{"formula": "YSi", "sg": "Cmcm", "case": "Y-Si divacancy", "xc": "DFT-r2SCAN", "remark": "not checked against measurements; uses lower magnetic states in which it wasn't relaxed", "binding energy (positive if they attract) (Si vacancy and Y vacancy) [eV]": 0.71}
{"formula": "a Si dangling bond (backed by two O and one Si) with added Cl near the interface of SiO2 on Si(110)", "case": "1.4 Å into the amorphous SiO2 from interface 1", "xc": "DFT-r2SCAN", "remark": "one site in one model; the site was built around H, so may be tight; a lower structure may be missing; not checked against measurements", "binding energy (positive if bound) relative to a free Cl atom (charge 0 before and after) [eV]": 4.21, "binding energy (positive if bound) relative to a free Cl atom (Fermi level at the VBM of Si) [eV]": 3.92, "binding energy (positive if bound) relative to a free Cl atom (Fermi level at mid-gap of Si) [eV]": 4.21, "binding energy (positive if bound) relative to a free Cl atom (Fermi level at the CBM of Si) [eV]": 4.21}
{"formula": "amorphous oxide of Ga and Zn in the atomic ratio 5:1", "case": "O vacancy holding one H (charge 0; as H on metal; the missing O was bonded to 3 Ga and 1 Zn; nearest metals Ga at 1.6 Å, Ga at 1.9 Å, Ga at 2.3 Å, Zn at 2.7 Å and Ga at 3.4 Å)", "xc": "LAK on r2SCAN geometries", "remark": "not checked against measurements; a learned potential made the glass; this form is never the stable one in HSE06", "standard deviation of the whole ESR pattern from In, Ga and H hyperfine splittings [mT]": 91.9, "standard deviation of the whole ESR pattern from In, Ga and H hyperfine splittings (without the nucleus that adds most) [mT]": 26.8, "participation ratio of the spin (as a share of a cell of about 170 atoms)": 0.038}
{"formula": "adsorbate-free Pt(111)", "case": "Cl atom (in ClMoO2; bonded to Mo) of the adsorbed product of the step MoO2Cl2 → MoO2Cl* + Cl*, 0.94 nm⁻² coverage", "xc": "r2SCAN ΔSCF on r2SCAN+rVV10 geometries", "remark": "its lab check passed, but had no case like this; the program warned about the relaxation's electronic state; the product may have lower forms", "core-level Cl 2p3/2 binding energy (from the Fermi level, calibrated to one measured line) [eV]": 198.21}
{"formula": "Si", "sg": "Fd-3m", "case": "compression ∥ [100], all other σij = 0", "xc": "DFT-r2SCAN", "transverse strain (perpendicular to the load and to [010], at 0.8% compressive strain) [%]": 0.2, "transverse strain (perpendicular to the load and to [010], at 2% compressive strain) [%]": 0.6, "transverse strain (perpendicular to the load and to [010], at 4% compressive strain) [%]": 1.2, "transverse strain (perpendicular to the load and to [010], at 6% compressive strain) [%]": 1.8, "transverse strain (perpendicular to the load and to [010], at 8% compressive strain) [%]": 2.5, "transverse strain (perpendicular to the load and to [010], at 10% compressive strain) [%]": 3.2}
{"formula": "native oxide of Co metal (wurtzite CoO(0001) model, 5.7 bridging OH groups per nm²)", "case": "reaction [C4H9S]* + HfCl4 → Cl* + [C4H9S]HfCl3 at a full inhibitor layer of butanethiol (bound by BuSH + OH* → C4H9S* + H2O; 5.7 per nm²), supercell area of 1.40 nm²", "xc": "rev-vdW-DF2//r2SCAN+rVV10", "remark": "not checked against measurements; from a constrained structure, not a true saddle; this method nearly closes the oxide's gap", "transition-state energy (relative to the separated reactants) [eV]": 3.12, "activation barrier (from the adsorbed state) [eV]": 3.39}
{"formula": "ZnMe2 adsorbed on bare bixbyite In2O3(111)", "case": "coverage 0.56 per nm², intact", "xc": "r2SCAN+rVV10", "remark": "at best metastable, as a reacted form is lower in r2SCAN+rVV10", "deformation energy of the surface [eV]": 0.11, "deformation energy of the adsorbate [eV]": 0.43, "interaction energy of the deformed adsorbate and surface [eV]": -1.70, "nonlocal dispersion term of the adsorption energy [eV]": -0.32}
{"formula": "CH3NH2 adsorbed on Al/Rh-terminated RhAl(110)", "xc": "rev-vdW-DF2", "remark": "this method missed its lab check", "adsorption energy (negative if bound) [eV]": -1.07, "formation energy (against CH4(g), NH3(g) and H2(g)) [eV]": -0.03}
{"formula": "formation of [Ru(C3H6NO2)(H2O)4]²⁺ and 2 H2O from [Ru(H2O)6]³⁺ and C3H6NO2⁻ in aqueous solution", "case": "ligand, in any protonation state: L-alaninate", "xc": "r2SCAN-D4/SMD//B3LYP-D4 with no outer waters", "remark": "the same calculation in ωB97M-V/SMD missed its lab check; the method's mean absolute error on like measurements is 8.8 log units", "log10 of the binding constant at 25 °C": 31.0}
{"formula": "amorphous SiOCN containing 11 atomic percent hydrogen (modeled as Si40O40N18C10H14)", "case": "one CO2 molecule, at one cell's bottleneck, in a ring of 8 Si, 1 C, 1 N and 6 O atoms, centred 1.93 Å from the nearest atom of the undisturbed glass, closest contact O to O 2.40 Å", "xc": "r2SCAN+rVV10", "remark": "the glass is a bond-switching model; for the intact gas, which may also react with the glass", "length of the hop over the barrier [Å]": 4.2, "largest net move of an atom of the glass in the hop over the barrier [Å]": 1.3, "barrier of that single hop from its shallower side (at coarser settings) [eV]": 0.24, "barrier of that single hop from its deeper side (at coarser settings) [eV]": 2.15}
{"formula": "freestanding (-101)-oriented monoclinic ZrO2 (P21/c) thin film with a thickness of 8 cation layers", "case": "in-plane cell optimized, areas taken as A0 (as cut), no surface passivation", "xc": "HSE06 on r2SCAN+rVV10 geometries", "remark": "not checked against measurements; the k-mesh can miss a band edge", "ionisation energy (mean of both faces) [eV]": 7.58, "electron affinity (mean of both faces) [eV]": 2.08, "theoretical band gap (counting any surface states) [eV]": 5.50}
{"formula": "EtCpH adsorbed on Al/Ir-terminated IrAl(110)", "case": "EtCpH: 1-ethylcyclopentadiene", "xc": "r2SCAN+rVV10//rev-vdW-DF2", "remark": "the same calculation in rev-vdW-DF2 missed its lab check on binding energies", "harmonic free energy of adsorption at 10 Pa (200 °C) [eV]": -0.96, "harmonic free energy of adsorption at 10 Pa (300 °C) [eV]": -0.66, "harmonic free energy of adsorption at 10 Pa (400 °C) [eV]": -0.36}
{"formula": "a-In–Ga–Zn–O with cation ratio In:Ga:Zn = 4:1:1", "case": "O atom (bonded to 2 In and 1 Ga; 3.20 Å from the defect) at an O vacancy holding one H (charge -1; as H on metal; the missing O was bonded to 2 In and 1 Ga; nearest metals In at 1.7 Å, In at 1.8 Å, In at 2.1 Å, In at 3.0 Å and In at 3.6 Å)", "xc": "HSE06 on r2SCAN geometries", "remark": "such values missed their lab check; a learned potential made the glass; it may ionize in a larger cell; metals trap two of the electrons, and in HSE06 such forms are almost never as stable as charge +1", "quadrupole coupling C_Q of ¹⁷O [MHz]": 4.80}
{"formula": "clean TiN(100) surface", "case": "reaction [C6H6N]* + Ru(dmbd)(CO)3 → [C6H6N]Ru(dmbd)(CO)2* + CO (Ru(dmbd)(CO)3 = tricarbonyl(2,3-dimethylbutadiene)ruthenium) at a full inhibitor layer of aniline (bound by aniline → C6H6N* + ½ H2; 4.5 per nm²), less one molecule per cell,, supercell area of 1.78 nm²", "xc": "optB88-vdW//r2SCAN+rVV10", "remark": "not checked against measurements", "reaction energy (from the separated reactants to the adsorbed products) [eV]": 0.60, "reaction energy (from the separated reactants to the separated products) [eV]": 0.76}
{"formula": "SrPdSn3", "sg": "I4mm", "case": "r2SCAN-optimized geometry", "xc": "DFT-r2SCAN", "mean Fermi velocity [×10⁵ m/s]": 8.39}
{"formula": "amorphous InGaZnO4 generated with a cooling rate of 3 K/ps", "case": "O atom (bonded to 2 In, 1 Ga and 1 Zn at 1.98 to 2.16 Å), pristine structure from quench run 1", "xc": "r2SCAN with semicore states", "remark": "such values missed their lab check; a learned potential made the glass", "quadrupole coupling C_Q of ¹⁷O [MHz]": 1.26}
{"formula": "La3V2N6", "sg": "I4/mmm", "case": "r2SCAN structure", "xc": "r2SCAN + Boltzmann transport with a constant mean free path", "remark": "not checked against measurements", "transverse orbital magnetoresistance Δρ/ρ (averaged over three axes, with field times mean free path at 100 T nm) [%]": 1.3, "transverse orbital magnetoresistance Δρ/ρ (averaged over three axes, with field times mean free path at 1000 T nm) [%]": 38, "longitudinal orbital magnetoresistance Δρ/ρ (averaged over three axes, with field times mean free path at 100 T nm) [%]": 0.54, "longitudinal orbital magnetoresistance Δρ/ρ (averaged over three axes, with field times mean free path at 1000 T nm) [%]": 9.3}
{"formula": "hexagonal BN", "case": "H_i center, at the measured lattice, charge 0, spin 1/2, about C3v symmetry, nucleus: N with 3 B at 1.45 Å, 2.0 Å from the atom with the most spin", "xc": "r2SCAN on HSE06 geometries", "remark": "this charge is never the stable one; in a test radical the isotropic part was over 25% off the all-electron value", "isotropic ¹⁴N hyperfine coupling a [MHz]": 16.9, "axial ¹⁴N hyperfine coupling b (A∥ = a + 2b) [MHz]": 4.96}
{"formula": "SiH3(NMe2) adsorbed on bare GaAs(110)", "case": "adsorbed as the whole molecule, 0.74 per square nanometre", "xc": "r2SCAN+rVV10", "shortest bond from adsorbate N to surface Ga [Å]": 2.18, "largest change in Si-N bond length on adsorption [Å]": 0.087, "largest change in C-N bond length on adsorption [Å]": 0.037, "largest change in Si-H bond length on adsorption [Å]": -0.013}
{"formula": "wurtzite AlN with 25% Mg and 8.33% Mo on the cation sublattice", "case": "stress-free, single Al32Mg12Mo4N48 special quasirandom structure, collective polarization reversal through the hexagonal-BN-like intermediate", "xc": "DFT-r2SCAN", "remark": "not checked against measurements; an electronic state is unsure; a structure wasn't relaxed in its final electronic state; sensitive to the k-mesh or electronic state", "switching barrier [meV per formula unit]": 110.6, "energy of the reversed state relative to the start, with the dopants left in place [meV per formula unit]": 23.4}
{"formula": "a-In–Ga–Zn–O with cation ratio In:Ga:Zn = 2:1:3", "case": "Zn atom (bonded to 4 O; 3.47 Å from the defect) at an O vacancy holding one H (charge +1; as H on metal; the missing O was bonded to 2 In and 1 Zn; nearest metals Zn at 1.8 Å, In at 2.0 Å, In at 2.3 Å, In at 3.3 Å and Zn at 3.5 Å)", "xc": "DFT-r2SCAN", "remark": "not checked against measurements; a learned potential made the glass; without the cell's charged background, about 0.2 eV higher per unit of positive charge; with the core hole its sign may differ", "initial-state Zn 1s binding-energy shift (relative to its element's mean in the defect-free film) [eV]": 0.19, "initial-state Zn 1s binding-energy shift (relative to the same atom without the defect) [eV]": 0.07}
{"formula": "α-cristobalite SiO2(101) surface with 4.9 single silanol groups/nm²", "case": "reaction O-AlEt2* + H → O-AlEt(CH2CH2)* + H2 (hydrogen abstraction by a radical; following O-H* + AlEt3 → O-AlEt2* + C2H6; the grafted Al is bonded to one O and one OH of the surface), simulation cell of area 1.63 nm²", "xc": "rev-vdW-DF2//r2SCAN+rVV10", "remark": "not checked against measurements", "activation barrier (from the adsorbed state) [eV]": -0.01, "transition-state energy (relative to the separated reactants) [eV]": -0.04, "reverse barrier (from the adsorbed products) [eV]": 0.45, "overall barrier (largest rise from any state to a later one, desorption included) [eV]": 0.05}
{"formula": "H-terminated Si0.5Ge0.5(100)-(2×1) (one H per dimer atom) after adsorption of 19.6 O atoms/nm²", "case": "cell area 1.23 nm²", "xc": "HSE06//r2SCAN+rVV10", "remark": "a rebuilt layer, which a real surface needn't reach; one random arrangement of the alloy; r2SCAN+rVV10 missed its lab check on level shifts", "shift of the vacuum level from the unmodified surface (against the potential deep in the slab) [eV]": 0.36}
{"formula": "F-adsorbed InP(110) (θ = 5.4 F/nm², initially adsorbate-free surface)", "case": "reaction F(g) → F(surface), cell area 1.47 nm²", "xc": "rev-vdW-DF2//r2SCAN+rVV10", "remark": "r2SCAN+rVV10 missed its lab check on metals; a rebuilt layer, which a real surface needn't reach", "mean reaction energy (from zero up to this coverage) [eV]": -4.46}